Mg2SnSiN4 (space group I-4), +1.6% uniaxial strain along [001], other dimensions held / PET-OMAD-S+D3(BJ) (machine-learned potential) / energy difference ΔE with respect to the unstrained lattice 1.732 meV atom⁻¹ / uniaxial stress (+ tensile, − compressive) 2.894 GPa
SnS2, two-dimensional (2D) nanosheet, biaxial in-plane strain ε = +1% / MACE-MPA-0 (machine-learned potential) / energy difference ΔE with respect to the unstrained lattice 2.328 meV atom⁻¹ / mean in-plane stress (σxx + σyy)/2 (negative in compression) 0.910 N/m
ZnGeN2 (space group R3m), +1.6% (0001) biaxial strain / PW91 / energy difference ΔE with respect to the unstrained lattice 6.122 meV atom⁻¹ / ⟨σ∥⟩ (tension positive) 4.930 GPa
ordered Ba0.5Sr0.5ZrO3 (space group Amm2), +3% (001) biaxial strain / PBEsol / energy difference ΔE with respect to the unstrained lattice 22.68 meV atom⁻¹ / ⟨σ∥⟩ (tension positive) 8.252 GPa
HfZrW2Cr2 (space group Imm2), +0.8% uniaxial strain along [010] / SevenNet-0 (machine-learned potential) / energy difference ΔE with respect to the unstrained lattice 0.530 meV atom⁻¹ / uniaxial stress (+ tensile, − compressive) 1.252 GPa
Ga3P2As (space group P3m1), +2.25% uniaxial deformation along [0001], cell otherwise fixed / LDA / energy difference ΔE with respect to the unstrained lattice 5.421 meV atom⁻¹ / uniaxial stress (+ tensile, − compressive) 3.730 GPa
Zn2Cd4S3Se3 (space group P3m1), biaxially strained by +1.5% in the (0001) plane, cell otherwise fixed / Stillinger-Weber (force field) / energy difference ΔE with respect to the unstrained lattice 5.352 meV atom⁻¹ / ⟨σ∥⟩ (tension positive) 2.283 GPa
Sb2Te3 (space group R-3m), +3% biaxial strain in the (0001) plane / PET-MAD-S 1.6+D3(BJ) (machine-learned potential) / energy difference ΔE with respect to the unstrained lattice 9.842 meV atom⁻¹ / ⟨σ∥⟩ (tension positive) 1.521 GPa
Cu4KAs2 (space group R-3m), biaxially strained by +3% in the (0001) plane, cell otherwise fixed / PET-OMAD-S (machine-learned potential) / energy difference ΔE with respect to the unstrained lattice 18.09 meV atom⁻¹ / ⟨σ∥⟩ (tension positive) 5.177 GPa
AlLaO3 (space group Imma), +2.4% (001) biaxial strain / PBE / energy difference ΔE with respect to the unstrained lattice 14.56 meV atom⁻¹ / ⟨σ∥⟩ (tension positive) 8.381 GPa
ordered InTe0.5Se0.25S0.25 (space group P3m1), +1.5% (0001) biaxial strain / PBE+D3(BJ) / energy difference ΔE with respect to the unstrained lattice 2.684 meV atom⁻¹ / ⟨σ∥⟩ (tension positive) 0.906 GPa
Cu2SSe (space group P3m1), +1.5% biaxial strain in the (0001) plane / PET-OMat-S (machine-learned potential) / energy difference ΔE with respect to the unstrained lattice 4.593 meV atom⁻¹ / ⟨σ∥⟩ (tension positive) 2.579 GPa
ordered Hf0.25Ti0.75O2 (space group C222), uniaxial [100] strain of +0.75% / SevenNet-l3i5 (machine-learned potential) / energy difference ΔE with respect to the unstrained lattice 0.295 meV atom⁻¹ / uniaxial stress (+ tensile, − compressive) 1.030 GPa
NbTiGe2Si2 (space group C2), uniaxial [100] strain of -1% / PET-MAD-S 1.6 (machine-learned potential) / energy difference ΔE with respect to the unstrained lattice 1.183 meV atom⁻¹ / uniaxial stress (+ tensile, − compressive) -2.550 GPa
double perovskite NbYBa2O6, -0.75% (001) biaxial strain / r2SCAN / energy difference ΔE with respect to the unstrained lattice 2.038 meV atom⁻¹ / ⟨σ∥⟩ (tension positive) -2.587 GPa
NiFeLi2O4 (space group I-4m2), -0.8% (110) biaxial strain / SevenNet-0 (machine-learned potential) / energy difference ΔE with respect to the unstrained lattice 0.594 meV atom⁻¹ / ⟨σ∥⟩ (tension positive) -1.332 GPa
ordered Si0.5Sn0.5 (space group Pmma), -3.6% (100) biaxial strain / GFN1-xTB (tight binding) / energy difference ΔE with respect to the unstrained lattice 25.39 meV atom⁻¹ / ⟨σ∥⟩ (tension positive) -4.034 GPa
HfY2GeO7 (space group Cm), +1.6% uniaxial deformation along [010], cell otherwise fixed / PBE / energy difference ΔE with respect to the unstrained lattice 1.697 meV atom⁻¹ / uniaxial stress (+ tensile, − compressive) 2.205 GPa
rhombohedral Sb (space group R-3m), +1% (0001) biaxial strain / PBEsol / energy difference ΔE with respect to the unstrained lattice 1.885 meV atom⁻¹ / ⟨σ∥⟩ (tension positive) 0.988 GPa
ordered Si0.5Ge0.5 (space group Ama2), uniaxial [010] strain of -2% / MACE-MPA-0 (machine-learned potential) / energy difference ΔE with respect to the unstrained lattice 2.189 meV atom⁻¹ / uniaxial stress (+ tensile, − compressive) -1.581 GPa
HgAu3MnBe3 (space group R3), biaxially strained by +3% in the (0001) plane, cell otherwise fixed / PBEsol (remark: doubtful) / energy difference ΔE with respect to the unstrained lattice 20.37 meV atom⁻¹
InGaAl4P6 (space group C222), +0.75% uniaxial strain along [010] / SevenNet-l3i5 (machine-learned potential) / energy difference ΔE with respect to the unstrained lattice 0.267 meV atom⁻¹ / uniaxial stress (+ tensile, − compressive) 0.527 GPa
Sc3Al2N5 (space group R-3m), -0.75% uniaxial strain along [11-20] / PBE / energy difference ΔE with respect to the unstrained lattice 0.719 meV atom⁻¹ / uniaxial stress (+ tensile, − compressive) -2.793 GPa
ferroelectric TaLiO3, uniaxial [11-20] strain of +1% / PBEsol / energy difference ΔE with respect to the unstrained lattice 0.546 meV atom⁻¹ / uniaxial stress (+ tensile, − compressive) 2.035 GPa
ordered AgCl0.5Br0.5 (space group Imma), +1.2% (001) biaxial strain / PET-MAD-S 1.6 (machine-learned potential) / energy difference ΔE with respect to the unstrained lattice 0.589 meV atom⁻¹ / ⟨σ∥⟩ (tension positive) 0.369 GPa
NiAs-type CrTe (space group P63/mmc), biaxially strained by -3% in the (0001) plane, cell otherwise fixed / BLYP (remark: doubtful) / energy difference ΔE with respect to the unstrained lattice 17.37 meV atom⁻¹ / ⟨σ∥⟩ (tension positive) -3.787 GPa
ordered W0.75Mo0.25O3 (space group P4), uniaxial [001] strain of -2% / PBEsol / energy difference ΔE with respect to the unstrained lattice 3.829 meV atom⁻¹ / uniaxial stress (+ tensile, − compressive) -4.610 GPa
half-Heusler BiNiY, +3% (001) biaxial strain / PBEsol / energy difference ΔE with respect to the unstrained lattice 22.89 meV atom⁻¹ / ⟨σ∥⟩ (tension positive) 5.363 GPa
SnGe4 (space group I-4m2), +1.5% shear strain between [100] and [001] / SevenNet-l3i5 (machine-learned potential) / energy difference ΔE with respect to the unstrained lattice 0.376 meV atom⁻¹ / shearing stress 0.310 GPa
chalcopyrite GaAgSe2, uniaxial [100] strain of +0.8% / PBEsol / energy difference ΔE with respect to the unstrained lattice 0.166 meV atom⁻¹ / uniaxial stress (+ tensile, − compressive) 0.286 GPa
stannite-type SnZnCu2Se4, +1.6% (001) biaxial strain / PBEsol / energy difference ΔE with respect to the unstrained lattice 2.273 meV atom⁻¹ / ⟨σ∥⟩ (tension positive) 1.055 GPa
ordered YSc0.5Al0.5N2 (space group R-3m), +0.5% (10-10) biaxial strain / HSE06 (remark: doubtful: it includes the strain energy of another functional's geometry) / energy difference ΔE with respect to the unstrained lattice 2.425 meV atom⁻¹